DFT results

Task: estimate the optB88-vdW result for Sc substituting for Zr in cubic BaZrO3 (Pm-3m) (1 in 8).
Answer: calculated widest gap near the Fermi level 3.263 eV and calculated gap between filled and empty levels 0.000 eV
Experiment gives undoped BaZrO3 (cubic perovskite, Pm-3m) a band gap of 5.3 eV.